When copper at the coincidence-lattice interface between the (111) face of Rh and the (0001) face of Ti (areal solute density 1/1.00 nm⁻², commensurate 16:13 surface cells, θ = 13.9°, ε(Ti) = 1.6%, 1.6%) is calculated with RPBE (remark: not checked against measurements; an idealized interface, with no sites tried inside the Ti; a lower structure may exist), the segregation energy from a substitutional site in bulk Rh (negative if bound) (most stable site) is -0.21 eV.